Simulation summary

HSE06 predicts that a substitutional K impurity at the Sn site in inverse spinel Zn2SnO4 (P4122, No. 91) (remark: this charge state isn't settled) has a nearest-neighbour K–O distance, charge state -3 of 2.40 Å and a displacement of K from the lattice site in charge state -3 of 0.16 Å.